Calculated properties

Task: estimate the DFT-PBEsol result for Sn3SeTe2 in No. 164 (-0.75% biaxial strain in the (0001) plane).
Answer: lattice constant a 4.341 Å, lattice constant c 10.74 Å, density 6.541 g/cm³, mean distance to the nearest neighbour 3.058 Å, shortest distance from Te to its first shell of neighbours 3.126 Å and longest distance from Te to its first shell of neighbours 3.128 Å

Task: estimate the GFN1-xTB (tight binding) result for W4S5Se3 in No. 8 (Cm order with 35% unlike pairs).
Answer: computed smallest direct gap 1.453 eV

Task: estimate the DFT-PBEsol result for AlVC2 in P3m1.
Answer: density of states within about 0.2 eV of the Fermi level 0.271 states/eV per atom

Task: estimate the DFT-PBE result for Cd2SeTe in No. 156 (+1.5% biaxial strain in the (0001) plane).
Answer: lowest optical phonon at the zone centre (negative if imaginary) 30.18 cm⁻¹

Task: estimate the DFT-PBEsol result for calcium metatantalate in No. 136 (remark: without LO-TO splitting).
Answer: top optical phonon 874 cm⁻¹

Q: What does DFT-r2SCAN give for L10 VIr in No. 123?
A: The lowest optical phonon at the zone centre (negative if imaginary) is 175.7 cm⁻¹.

Task: estimate the DFT-PBEsol result for CuInO2 in P3m1 (+3% uniaxial strain along [0001]).
Answer: density of states within about 0.2 eV of the Fermi level 0.439 states/eV per atom, mean Fermi velocity 1.909 10⁵ m/s, energy relative to the unstrained cell 2.411 meV/atom and uniaxial stress, positive in tension 2.268 GPa

Task: estimate the RPBE result for FeCoSi4 in No. 166.
Answer: density of states within about 0.2 eV of the Fermi level 0.586 states/eV per atom